First-principles data

Task: estimate the r²SCAN result for Pt on Si's site next to interstitial C in diamond cubic Si in Fd-3m (net spin 1 μB at charge +1 and 0 μB at charge 0, in a metastable form at charge 0) (remark: the same atoms are lower as another defect; a lower electronic state was found; such energies were too low in their lab check).
Answer: Eem for electron capture at q = +1 (vertical, if radiative) 0.51 eV, vertical photoionization energy for electron emission from charge state 0 0.64 eV, vertical optical emission energy, defect to valence band, charge 0 before capture 0.14 eV and vertical optical ionization energy, hole to the valence band, initial charge state +1 0.27 eV

Task: estimate the HSE06 result for yttrium substituting for aluminum paired with the oxygen self-interstitial in alpha-Al2O3 in R-3c (charge +1, spin 1/2, about C1 symmetry, nucleus: O with 1 O at 1.32 Å, 2 Al at 1.90 to 2.09 Å and 1 Y at 2.44 Å, 1.32 Å from the atom with the most spin).
Answer: isotropic ¹⁷O HFCC -24.8 MHz, anisotropic part b of the ¹⁷O hyperfine interaction (A∥ = a_iso + 2b) -54.4 MHz, ¹⁷O quadrupole coupling constant -14.7 MHz, electric field gradient asymmetry parameter 0.68, site spin magnetisation (Voronoi-cell integration) 0.281 electrons and s-projected spin magnetization within the atom's PAW sphere 0.005 electrons

Q: What does HSE06 give for Rh on Zn's site in MgZn7Se8 in F-43m (an ordered alloy, on the 4b site with 4 Se neighbours at a mean 2.47 Å)?
A: The zero-phonon line energy E_ZPL for capture of a hole by the defect with charge -1 is 2.03 eV, the relaxation energy for hole capture in charge state -1 is 0.27 eV, the average vibrational quantum for hole capture by a center of charge -1 is 20 meV, the Huang–Rhys factor (lower bound) for hole capture in the -1 charge state is 13.4, the classical barrier for nonradiative hole capture in charge state -1 is 2.85 eV and the emission maximum assuming radiative hole capture by a center of charge -1 is 1.76 eV.

Q: What does r²SCAN on HSE06 geometries give for aluminum substituting for magnesium paired with a magnesium monovacancy in MgO (charge +1, spin 1, about C2v symmetry, nucleus: Mg with 6 O at 2.05 to 2.14 Å, 2.14 Å from the atom with the most spin, mean of 4 alike) (remark: the isotropic part lacks core polarization)?
A: The ²⁵Mg Fermi contact term a_iso is 1.04 MHz and the anisotropic ²⁵Mg hyperfine coupling constant b (A∥ = a + 2b) is -0.07 MHz.

Q: What does r²SCAN give for an ordered alloy formed by replacing 1 out of every 8 N atoms with F in TiN in Fm-3m (neutral Ti8N7F cell of symmetry Fm-3m, in tension along [100], other stresses relaxed)?
A: The strain perpendicular to both the pulling direction and [010] at 15% axial extension is -2.5 % and the strain perpendicular to both the pulling direction and [010] at 17.5% axial extension is -2.9 %.

Q: What does optB88-vdW//rev-vdW-DF2 give for the reaction WCl6* → WCl5* + Cl* on Si-terminated tetragonal WSi2(112) precovered with 3.2 N(CH3)2 per nm² (1.24 nm² cell) (remark: the same calculation in rev-vdW-DF2 missed its lab check on clean surfaces' barriers; it may split as it lands)?
A: The forward activation barrier from the adsorbed reactant is 0.06 eV.

Q: What does r²SCAN+rVV10 give for the reaction Ga-N-H* + Ti(NMe2)4 → Ga-N-Ti(NMe2)3* + HNMe2 (next cycle's ligand exchange; following N-H* + GaMe3 → N-GaMe2* + CH4 and then N-GaMe2* + NH3 → N-GaMe(NH2)* + CH4 and then N-GaMe(NH2)* + NH3 → N-Ga(NH2)2* + CH4; the grafted Ga is bonded to one N and one NH2 of the surface) on β-Si3N4(0001) with 6.0 NH2 and 6.0 NH per nm² (1.50 nm² cell) (remark: this method missed its lab check on barriers)?
A: The reaction barrier with respect to the adsorbed initial state is 0.78 eV, the relative energy of the TS (separated reactants = 0) is -0.16 eV, the activation barrier for the reverse reaction, starting from the adsorbed products is 0.51 eV and the effective barrier with desorption included (largest climb from any state to a later one along the reaction path) is 0.78 eV.

Q: What does rev-vdW-DF2 give for the reaction Ru(CH2CHCHCH2)(PhEt)* → Ru(cyclo[C(CHCH3)CHCHCHCHCH])(CH2CHCHCH2)* + H* on Ru(10-11) (PhEt: ethylbenzene) (remark: this method missed its lab check; an adsorbate's ring lies on the surface, and has nearly left its metal)?
A: The forward activation barrier from the adsorbed reactant is 0.59 eV.

Task: estimate the rev-vdW-DF2 result for the H-transfer step from adsorbed CHCHCCHO to the Ir(100) surface, CHCHCCHO* → CHCHCCO* + H*.
Answer: transition-state C–H bond length for the bond being broken 1.58 Å, imaginary frequency of the transition state (magnitude, rigid slab) 391 cm^-1, net atomic Bader charges summed over the adsorbate in the transition state -0.48 e and zero-point energy correction to the forward activation energy -0.20 eV

Q: What does r²SCAN+rVV10 give for a free-standing (001) film of 2 cation layers cut from monoclinic (P21/c) HfO2 (with 2 H2O taken up on each face per 26 Å² cell) (remark: not checked against measurements; the bare film is only metastable; sensitive to the arrangement of H)?
A: The ΔIP vs. bare film (bulk VBM reference, mean of both surfaces) is -1.12 eV.

Q: What does HSE06+D3(BJ) give for V_O near the a-Al2O3/1L-MoS2 interface (d = 4.8 Å from interface 2 into a-Al2O3, local coordination 3 × Al) (remark: one site in one model)?
A: The total spin magnetisation in charge state +2 is 0.00 μ_B and the shortest Al-Al distance across the vacancy in charge state +2 is 3.17 Å.

Q: What does RPBE give for Sc at the Mo(110)/Ru(0001) coincidence interface (one solute atom per 1.05 nm², with Ru strained 3% and 0.9% to fit a 15:16 surface-cell match at 24.7° rotation) (remark: the same calculation in r2SCAN missed its lab check; an idealized interface, with no sites tried inside the Ru)?
A: The change in Griffith work of interfacial separation per solute atom (Rice-Wang, negative if embrittling), solute on the ruthenium fracture surface is -0.78 eV.